Computed values

Calculations on PbTe₃ (space group P4/mmm) (using the SnTe₃ cell parameters) with SCAN (remark: doubtful) yield a DOS within ~0.2 eV of EF of 0.413 states/eV per atom and a mean Fermi speed of 10.83 10⁵ m/s.
With r2SCAN meta-GGA, we obtain for Ti₂ZrLuP₂ (space group I4mm) (-0.75% (001) biaxial strain) (remark: without LO-TO splitting) a maximum zone-center phonon frequency (no LO-TO splitting) of 364 cm⁻¹.
With DFT (PBEsol), we obtain for Mo₂HfN₂ (space group Immm) a mean atomic volume of 11.8 Å³ per atom.
Calculations on Rb2SnBr6 (space group I4/m) with PET-OMat-S (machine-learned potential) yield a mean atomic volume of 37.5 Å³ per atom.
Calculations on W₂TaSi₆ (space group C222) with MACE-MPA-0 (machine-learned potential) (remark: without LO-TO splitting) yield a maximum zone-center phonon frequency (no LO-TO splitting) of 422 cm⁻¹.
With DFT (PBEsol), we obtain for Sc5AuS8 (space group F-43m) a lowest optical-branch frequency at the BZ center (negative for an imaginary mode) of 60.99 cm⁻¹ and an optical birefringence (extraordinary minus ordinary) of 0.000.
With SCAN, we obtain for Ru₂HfSi₂ (space group I4/mmm) a calculated band gap Eg of 0.00 eV.
Calculations on TlFeB2O6 (space group R-3) with HSE06 hybrid DFT (remark: not the ground state) yield a ΔHf of -1.85 eV atom⁻¹.